At the r2SCAN+D3(BJ) level, a two-dimensional (2D) nanosheet of HfSSe (No. 11) (3 layers) shows an ionization potential (IP) of 6.1 eV. According to SCAN, a sheet of Bi2Se3 (under +1% of biaxial strain in its plane) has an ionization potential (IP) of 6.2 eV. According to DFT-LDA, a two-dimensional (2D) nanosheet of As2Se3 (No. 12) (1 layer) has an ionization potential (IP) of 5.3 eV. According to GGA-PBE, the (110) surface of chalcopyrite ZnSiP2 (I-42d) (17.2 Å film) has an ionization potential (IP) of 5.5 eV.